Task: estimate the hybrid DFT (HSE06) result for thallium(I) nitrite (TlNO₂) [P3₁21].
Answer: volume 18 Å³/atom